Simulation summary

Q: What does DFT-r2SCAN give for Rb<sub>2</sub>PbO<sub>3</sub> in Cmc2<sub>1</sub>, #36?
A: The square root of the per-axis mean-square displacement (MSD) of Rb at 0 K is 0.052 Å, the square root of the per-axis mean-square displacement (MSD) of Pb at 0 K is 0.033 Å and the square root of the per-axis mean-square displacement (MSD) of O at 0 K is 0.070 Å.

Q: What does r²SCAN+rVV10 give for CrPSe<sub>3</sub>S in C2/m, #12?
A: The square root of the per-axis mean-square displacement (MSD) of Cr at 0 K is 0.044 Å, the square root of the per-axis mean-square displacement (MSD) of P at 0 K is 0.047 Å, the square root of the per-axis mean-square displacement (MSD) of Se at 0 K is 0.046 Å and the square root of the per-axis mean-square displacement (MSD) of S at 0 K is 0.051 Å.

Task: estimate the r²SCAN+rVV10 result for YKGeS₄ in P2₁.
Answer: square root of the per-axis mean-square displacement (MSD) of K at 0 K 0.070 Å, square root of the per-axis mean-square displacement (MSD) of Y at 0 K 0.042 Å, square root of the per-axis mean-square displacement (MSD) of Ge at 0 K 0.042 Å and square root of the per-axis mean-square displacement (MSD) of S at 0 K 0.056 Å

Q: What does r²SCAN+U give for Ba<sub>3</sub>CoSb<sub>2</sub>O<sub>9</sub> in P-3m1, #164?
A: The square root of the per-axis mean-square displacement (MSD) of Ba at 0 K is 0.034 Å, the square root of the per-axis mean-square displacement (MSD) of Co at 0 K is 0.040 Å, the square root of the per-axis mean-square displacement (MSD) of Sb at 0 K is 0.028 Å and the square root of the per-axis mean-square displacement (MSD) of O at 0 K is 0.060 Å.